DFT results

When chlorine substituting for oxygen in amorphous indium gallium zinc oxide (In:Ga:Zn = 1:4:1) (at an O site originally bonded to Zn at 1.96 Å, Zn at 1.98 Å, Ga at 2.02 Å, In at 2.17 Å, Fermi level at the conduction band minimum, against ½Cl2 and ½O2) is calculated with r2SCAN (remark: a learned potential made the glass; not checked against measurements; one site in one model), the energy of formation for charge state +1 is 2.14 eV. When fluorine substituting for oxygen in amorphous indium gallium zinc oxide (In:Ga:Zn = 2:1:1) (at an O site originally bonded to Ga at 1.83 Å, Ga at 1.84 Å, Zn at 2.03 Å, Fermi level at the conduction band minimum, against ½F2 and ½O2) is calculated with HISS (remark: a learned potential made the glass; not checked against measurements; one site in one model), the energy of formation for charge state +1 is -0.57 eV. When Ir(acac)(CO) adsorbed on Al/Ir-terminated IrAl(110) (acac: acetylacetonate) is calculated with rev-vdW-DF2 (remark: this method missed its lab check), the formation energy (reference phases: Ir(s), CH4(g), H2O(g), H2(g)) is 5.92 eV. We ran HSE06 on interstitial F in amorphous In-Ga oxide (In:Ga = 3:1) (at a site where it rests at charge -1 as a fluoride ion, with F bonded to In at 2.07 Å, In at 2.08 Å, Fermi level at the conduction band minimum, against ½F2) (remark: a learned potential made the glass; not checked against measurements; one site in one model) and found that its energy of formation for charge state -1 is -2.70 eV. We ran r2SCAN on O at an interstitial site in amorphous Ga-Zn oxide (Ga:Zn = 2:1 at. ratio) (at a site where it rests at charge 0 as a peroxide ion, with O bonded to Ga at 1.92 Å, Zn at 1.96 Å, and O bonded to Ga at 1.87 Å, Fermi level at the conduction band minimum, against ½O2) (remark: a learned potential made the glass; not checked against measurements, and a related check on crystals missed; one site in one model; the holes would rather be in the valence band) and found that its energy of formation for charge state 0 is 1.11 eV. We ran HSE06 on interstitial H near the interface of HfO2 on In-terminated InP(001) (1.5 Å into the InP from interface 2, the lower cation-terminated (001) face of InP against HfO2, bonded to 1 P at charge +1, bonded to 1 P at charge -1, Fermi level at the VBM of InP, against H2 molecules) (remark: one site in one model; a charge may be bound only by the small cell; not checked against measurements) and found that its formation energy for a defect charge of 0 is 0.76 eV. When CCC adsorbate on RuAl(100), Al-terminated is calculated with RPBE//rev-vdW-DF2 (remark: the same calculation in rev-vdW-DF2 missed its lab check), the E_form using CH4 gas and H2 gas as references is 7.03 eV. We ran DD-PBE0 on interstitial N2 in a-InGaZnO with In:Ga:Zn = 2:1:3 (at a site beside a void where it rests at charge 0 as an N2 molecule, with N bonded to Zn at 2.48 Å, and N bonded to Zn at 2.41 Å, Fermi level at the conduction band minimum, against N2 gas) (remark: a learned potential made the glass; not checked against measurements; without dispersion; one site in one model) and found that its energy of formation for charge state 0 is 1.45 eV. When interstitial H near SiO2 on polar GaN faces (2.4 Å into the amorphous SiO2 from interface 2, the N face, (000-1), of GaN against SiO2, bonded to 1 O at charge +1, bonded to 1 Ga at charge -1, Fermi level at the VBM of GaN, against H2 molecules) is calculated with HISS (remark: one site in one model; its depth differs with its charge; not checked against measurements), the formation energy for a defect charge of -1 is 3.95 eV. We ran RPBE//rev-vdW-DF2 on Al(CH3CH(CH2)CH3)3Cl/NiAl(110) (Al/Ni termination) (remark: the same calculation in rev-vdW-DF2 missed its lab check) and found that its formation energy (reference phases: Al(s), CH4(g), HCl(g), H2(g)) is 9.63 eV. When N_O in a-InGaZnO4 (cooling rate 270 K/ps) (at an O site originally bonded to Ga at 1.88 Å, In at 2.08 Å, Zn at 2.28 Å, In at 2.36 Å, Fermi level at the conduction band minimum, against ½N2 and ½O2) is calculated with HISS (remark: a learned potential made the glass; not checked against measurements, and a related check on crystals missed; a single hole may be bound too weakly; one site in one model), the energy of formation for charge state 0 is 4.76 eV. We ran HSE06 on one N atom replacing one O atom in amorphous Ga-Zn oxide (Ga:Zn atomic ratio 1:5) (at an O site originally bonded to Zn at 1.82 Å, Zn at 2.05 Å, Zn at 2.12 Å, Zn at 2.18 Å, Fermi level at the conduction band minimum, against ½N2 and ½O2) (remark: a learned potential made the glass; not checked against measurements, and a related check on crystals missed; one site in one model) and found that its energy of formation for charge state +1 is 6.05 eV and its energy of formation for charge state -1 is 3.46 eV. When an interstitial O2 molecule in amorphous In-Ga-Zn oxide (In:Ga:Zn = 1:3:6) (at a site beside a void where it rests at charge 0 as a triplet O2 molecule, with O bonded to no metal, and O bonded to no metal, Fermi level at the conduction band minimum, against O2 gas) is calculated with DD-PBE0 (remark: a learned potential made the glass; not checked against measurements, and a related check on crystals missed; without dispersion; one site in one model), the energy of formation for charge state 0 is 0.12 eV, the energy of formation for charge state -1 is -0.93 eV and the energy of formation for charge state -2 is -1.95 eV. We ran RPBE//rev-vdW-DF2 on CH2NCH adsorbed on Mo/N-terminated β-Mo2N(001) (remark: the same calculation in rev-vdW-DF2 missed its lab check; the program warned about an electronic state) and found that its energy of formation from CH4(g), NH3(g) and H2(g) is 2.58 eV. We ran RPBE//rev-vdW-DF2 on CH3C(CH3)NC(CH3)NC(CH2)CH2/Cu(111) (remark: the same calculation in rev-vdW-DF2 missed its lab check) and found that its energy of formation from CH4(g), NH3(g) and H2(g) is 11.52 eV. We ran r²SCAN+rVV10//rev-vdW-DF2 on CH2NC adsorbed on W(110) (remark: the same calculation in rev-vdW-DF2 missed its lab check) and found that its energy of formation from CH4(g), NH3(g) and H2(g) is 1.89 eV. We ran r2SCAN on interstitial O2 in a-InGaZnO with In:Ga:Zn = 2:3:1 (at a site beside a void where it rests at charge 0 as a triplet O2 molecule, with O bonded to no metal, and O bonded to no metal, Fermi level at the conduction band minimum, against O2 gas) (remark: a learned potential made the glass; not checked against measurements, and a related check on crystals missed; without dispersion; one site in one model) and found that its energy of formation for charge state 0 is 0.70 eV and its energy of formation for charge state -2 is -0.16 eV. When CHCHCHCHCHO/Rh(111) is calculated with r²SCAN+rVV10//rev-vdW-DF2 (remark: the same calculation in rev-vdW-DF2 missed its lab check; the slab's lower magnetic state isn't used), the energy of formation from CH4(g), H2O(g) and H2(g) is 4.75 eV. When SiBr2N(CH3)2 adsorbate on NbSi2(10-12), Si-terminated is calculated with RPBE//rev-vdW-DF2 (remark: the same calculation in rev-vdW-DF2 missed its lab check; some starts fell apart, so it may be short-lived), the ΔE_form against gas-phase CH4, NH3, SiH4, HBr and H2 is 0.17 eV. When CHC adsorbed on Co/Si-terminated CoSi(100) precovered with 9.4 SiCl per nm² (1.17 nm² cell) is calculated with optB88-vdW//rev-vdW-DF2 (remark: the same calculation in rev-vdW-DF2 missed its lab check on clean surfaces; the layer rearranges into a higher form than its reference, and a lower one may exist), the E_form using CH4 gas and H2 gas as references is 4.38 eV and the ΔΔE_ads vs. clean surface (positive = weaker binding) is 1.16 eV. We ran optB88-vdW//rev-vdW-DF2 on the SiCl2F adsorbate on a Mo/Si-terminated (110) slab of tetragonal MoSi2 (remark: the same calculation in rev-vdW-DF2 missed its lab check) and found that its formation energy with HF(g), SiH4(g), HCl(g) and H2(g) as reference species is -4.41 eV. When CH3C(C)NC/Ni(111) is calculated with optB88-vdW//rev-vdW-DF2 (remark: the same calculation in rev-vdW-DF2 missed its lab check), the energy of formation from CH4(g), NH3(g) and H2(g) is 4.98 eV. We ran DD-PBE0 on O at an interstitial site in amorphous In-Ga oxide (In:Ga = 2:1 at. ratio) (at a site where it rests at charge 0 as a peroxide ion, with O bonded to In at 2.10 Å, In at 2.12 Å, and O bonded to In at 2.27 Å, In at 2.33 Å, Fermi level at the conduction band minimum, against ½O2) (remark: a learned potential made the glass; not checked against measurements, and a related check on crystals missed; one site in one model) and found that its energy of formation for charge state 0 is 1.21 eV and its energy of formation for charge state -2 is -0.98 eV. We ran RPBE//rev-vdW-DF2 on SiI2CH3 adsorbed on Si-terminated C49-TiSi2(021) (axes a < c < b) (remark: the same calculation in rev-vdW-DF2 missed its lab check) and found that its formation energy with CH4(g), SiH4(g), HI(g) and H2(g) as reference species is -1.10 eV.